Calculations on Cd<sub>2</sub>Pb<sub>6</sub>S<sub>3</sub>Se<sub>5</sub> (space group Pm) with r²SCAN yield a hole mass (harmonic mean over directions) of 0.300 m_e.
Calculations on Pd2GeSi (space group P4mm) (+0.75% shear strain between [110] and [001]) with SevenNet-0 (machine-learned potential) yield an energy relative to the unstrained cell of -0.018 meV/atom and a shear stress of 0.032 GPa.
With PBEsol, we obtain for Al4PAs2Sb (space group R3m) a hole mass (harmonic mean over directions) of 0.261 m_e, a shear modulus (Hill average) of 37.04 GPa, a Young's modulus (Hill average) of 94.24 GPa, an elastic constant C11 of 124.7 GPa and an elastic constant C12 of 43.33 GPa.
Calculations on PbSiAs2 (space group P3m1) with r2SCAN+D3(BJ) yield a calculated band gap of 0.0 eV.
With PBE, we obtain for Zn3STe2 (space group P-3m1) a density of states within about 0.2 eV of the Fermi level of 0.348 states/eV per atom.
With PET-OMat-S (machine-learned potential), we obtain for the cadmium zinc selenide CdZnSe<sub>2</sub> (space group P3m1) a bulk modulus of 49 GPa.
With Stillinger-Weber (force field), we obtain for Hg<sub>2</sub>Zn<sub>5</sub>SeTe<sub>6</sub> (space group Imm2) a volume of 29 Å³ per atom.
Calculations on the tungsten molybdenum oxide WMoO<sub>6</sub> (space group Pm) with rVV10 yield a lattice constant a of 3.876 Å, a lattice constant b of 3.746 Å, a lattice constant c of 7.290 Å, a density of 6.062 g/cm³, a mean distance to the nearest neighbour of 1.791 Å and a β of the conventional cell of 103.4 °.